According to rev-vdW-DF2, NiBrI in R3m, #160 ((0001)-plane biaxial strain: +2%) has a net spin moment of 0.00 μ_B/atom.
At the vdW-DF-cx level, MoWSe4 in P-6m2 (remark: doubtful: it includes the strain energy of another functional's geometry) shows an enthalpy of formation of -0.63 eV/atom.
At the MACE-MPA-0 (machine-learned potential) level, CsCNO in Pnma, #62 shows a bulk modulus of 14 GPa.
At the PBE level, cuprite-type silver(I) oxide shows a minimum optical phonon frequency ω_min at the Γ point (imaginary modes negative) of 38.71 1/cm.